{"formula": "Au4CaZn2", "sg": "I4/mmm", "xc": "r2SCAN", "mass per unit volume [g/cm³]": 12.47, "formation energy with respect to competing phases [meV per atom]": -7, "cohesive energy per atom [eV per atom]": 3.15, "density of states at the Fermi level [per eV per atom]": 0.29}
{"formula": "Ca2Co11O22", "sg": "P-1", "case": "temperature: 300", "xc": "r²SCAN+U", "remark": "without scattering by spins", "maximum directional κL at room temperature from the r2SCAN+U phonon Boltzmann transport equation [W m⁻¹ K⁻¹]": 37.23, "average lattice thermal conductivity of the isotopically pure crystal at room temperature (BTE, r2SCAN+U) [W m⁻¹ K⁻¹]": 23.96, "lattice thermal conductivity along the a axis at room temperature from the Boltzmann transport equation with r2SCAN+U [W m⁻¹ K⁻¹]": 37.23, "r2SCAN+U phonon thermal conductivity in the b direction at room temperature from the Boltzmann transport equation [W m⁻¹ K⁻¹]": 23.57, "c-axis lattice thermal conductivity at room temperature from the Boltzmann transport equation with r2SCAN+U [W m⁻¹ K⁻¹]": 21.12}